formula	symmetry	case	method	remark	Bader charge on Ru for defect charge state q = -1 [e]	Bader charge on Ru for defect charge state q = -2 [e]
InAlP2	P-4m2	Ru on Al's site	r²SCAN	this charge state isn't settled	0.21	0.14